First-principles data

hydroxyl-covered (0001) face of alpha-Al2O3 with 15.3 bridged OH groups/nm², band of the O-H stretch of hydrogen-bonded OH bonded to two Al (2 modes per cell) at the reacting site before the step O-H* + HfI4 → O-HfI3* + HI, 1.4 nm² surface cell / DFT (PBEsol) (remark: not checked against measurements; rough, from few k-points) / sum of the two in-plane components of the infrared intensity per cell 1400 km/mol
amorphous HfO2 with 6.7 OH per 100 Å² of surface, reaction Ru(tmm)(CO)3 → Ru(tmm)(CO)2* + CO (Ru(tmm)(CO)3 = tricarbonyl(trimethylenemethane)ruthenium) at a full inhibitor layer of (dimethylamino)trimethylsilane (bound by SiMe3(NMe2) + H* → SiC3H9* + C2H7N; 2.5 per nm²), less one molecule per cell,, 10 Pa gas pressure, 1.19 nm² cell / transition-state theory on HSE06-D3(BJ)//r²SCAN+rVV10 (remark: not checked against measurements; one patch of a glass that a learned potential made; with estimated vibrations) / Arrhenius activation energy for desorption of the gaseous product at 250 °C 0.27 eV / log10 of the first-order rate constant for desorption of the gaseous product in s⁻¹ at 250 °C 11.3
cubic strontium titanium oxide, Fe_Sr, μ_i = μ_i(pure element) for every species / rev-vdW-DF2 with HSE06 band edges (remark: not checked against measurements) / defect formation energy with E_F halfway between the VBM and CBM 5.62 eV / most stable charge state with the Fermi level at midgap 1 e
low-density a-InGaZnO4 model with ρ = 5.53 g·cm⁻³, O atom (bonded to 2 In, 1 Ga and 1 Zn; 3.04 Å from the defect) at an O vacancy (charge +2; the missing O was bonded to 2 In, 1 Ga and 1 Zn; nearest metals Ga at 2.0 Å, Zn at 2.0 Å, In at 2.2 Å, In at 2.7 Å and In at 2.8 Å) / HSE06 on r²SCAN geometries (remark: such values missed their lab check; a learned potential made the glass) / ¹⁷O quadrupolar coupling constant C_Q -2.79 MHz
regular-density glassy SiO2 (structure created by bond switching), one Ne atom, closest guest–host pair Ne···O at 2.59 Å, in one cell's bottleneck centred 2.52 Å from the nearest atom of the glass without the guest / rev-vdW-DF2 on r²SCAN+rVV10 geometries (remark: the same calculation in r2SCAN+rVV10 missed its lab check on average over such films; the glass is a bond-switching model) / permeation activation energy E_P (maximum along the most favorable pathway through the glass, measured from the free gas) 0.09 eV / percolation barrier for diffusion through the glass, measured from the deepest site 0.20 eV
clean Ru(0001) surface, bis(cyclopentadienyl)ruthenium adsorbed on a full inhibitor layer of butanal (bound by butanal → C4H7O* + ½ H2; 3.8 per nm²), less one molecule per cell,, surface cell area 1.57 nm² / r²SCAN+rVV10 / minimum H(molecule)–Ru(surface) distance 3.01 angstrom / height of the precursor's Ru relative to the undisturbed layer's topmost non-H atom 1.2 angstrom / total Bader charge of the adsorbed molecule 0.00 e
bare silicon (001) surface with a 2×1 reconstruction, band of the bend of SiH bonded to three Si (2 modes per cell) at the reacting site after the step GeH4(g) → GeH3* + H* (at neighbouring atoms of two dimers in one row (bare Si and bare Ge)), 2.4 nm² surface cell / DFT (PBEsol) (remark: not checked against measurements; the product may have lower forms) / infrared intensity I_⊥ (per cell, field perpendicular to the surface plane) 0.1 km/mol
gaseous IrF5 in the saturated vapor over solid Ir4F20, hypothetical molecular crystal, P21/c, primitive cell containing 2 f.u., structure prototype: the Rh analog / rev-vdW-DF2 (remark: this method missed its lab check on differences between like compounds; melting and decomposition are ignored; the crystal's vibrations may need more k-points; this functional's sublimation energies depend on the pseudopotentials) / mole fraction at T(P_vap = 1 Torr) 9.3e-10
clean W(110) surface, reaction Ru(EtCp)2 → C14H17Ru* + H* (by C-H scission; Ru(EtCp)2 = bis(ethylcyclopentadienyl)ruthenium) at a full inhibitor layer of butanethiol (bound by BuSH → C4H9* + S* + ½ H2; 2.7 per nm²), surface cell area 1.48 nm² / rev-vdW-DF2//r²SCAN+rVV10 (remark: not checked against measurements; the inhibitors move aside, over an unknown barrier) / E(adsorbed products) − E(separated reactants) -0.02 eV
O vacancy occupied by a single H atom in amorphous In-Ga-Zn-O (In:Ga:Zn = 5:1:6), mean over sites, Fermi level at the conduction band minimum, against ½O2 and ½H2 / r2SCAN meta-GGA (remark: a learned potential made the glass; not checked against measurements) / ΔE_f (charge +1) 2.62 eV
an adlayer of SiH on Rh(211), 1.07 nm² cell / rev-vdW-DF2 / ΔE_f per adsorbate at 15.0 nm^-2 vs. SiH4(g) and H2(g), mean -1.41 eV
gas-phase oxidative-addition pathway from Co(CH2CHCH2)(CO)2 + H2 to CoH2(CH2CHCH2)(CO)2 / transition-state theory with Eckart tunneling on PW6B95-D3(BJ)//ωB97X-D3(BJ) (remark: the same calculation in ωB97M-V missed its lab check on rates; may be far slower at low pressure) / log10 of the bimolecular rate constant in cm³/(molecule·s) at 100 °C (high-pressure limit) -19.0 / log10 of the bimolecular rate constant in cm³/(molecule·s) at 200 °C (high-pressure limit) -17.6 / log10 of the bimolecular rate constant in cm³/(molecule·s) at 300 °C (high-pressure limit) -16.6 / log10 of the bimolecular rate constant in cm³/(molecule·s) at 400 °C (high-pressure limit) -15.9
reaction N2H4* + Cl* → NH2NH* + HCl* on the Mo(321) surface / r²SCAN+rVV10//rev-vdW-DF2 (remark: the same calculation in rev-vdW-DF2 missed its lab check; only an estimate, as no saddle converged) / E_TS − E_IS, with the reactants adsorbed separately as the initial state 2.21 eV
Si-doped tetragonal Hf0.5Zr0.5O2 (P42/nmc) with 6.25% of the cation sites substituted, in-plane lattice fixed to the polar phase's (001) plane at +2% biaxial strain, most stable orientation of this phase, one Hf15Zr15Si2O64 special quasirandom structure / DFT (PBEsol) (remark: the same calculation in r2SCAN+rVV10 missed its lab check; the tetragonal cell is distorted, and is tetragonal only on average) / mean strain-clamped static permittivity, electronic plus ionic 22.2 / out-of-plane static permittivity at fixed strain, fourfold axis in plane 24.5 / lowest principal static dielectric constant at constant strain 18.8 / intermediate principal low-frequency dielectric constant at constant strain, ionic plus electronic 23.2 / highest principal component of the static clamped-strain permittivity 24.7
SnCl3⁺ + NH2 + 2e⁻ channel in electron ionization of gas-phase SnCl3(NH2) / CCSD(T)//ωB97X-D3(BJ) (remark: not checked against measurements) / 0 K thermochemical limit for the reaction 11.75 eV
HF adsorbed on the clean m-ZrO2(001) surface, coverage 0.93 per nm², reacted: split into F (on Zr) and H (on O), 1 F-H bond opened / RPBE-D3//r²SCAN+rVV10 (remark: not checked against measurements; the surface is metastable, as it has a lower form) / E_ads for reactive adsorption from the gas phase (negative if exothermic) -2.45 eV